DFT results

Formula	Case	Theory	Wiberg bond order from Cr to the ligand's alcohol O	Wiberg bond order from Cr to the ligand's carboxyl O	Lowest Wiberg bond order from Cr to water	Highest Wiberg bond order from Cr to water
[Cr(C6H5O7)(H2O)3] (solvent: water)	octahedral, quartet, ligand bound by 1 alcohol O and 2 carboxyl O, protonated at carboxyl O; ligand, in any protonation state: citrate	ωB97M-V/SMD//B3LYP-D4 with no outer waters	0.56	0.46	0.26	0.28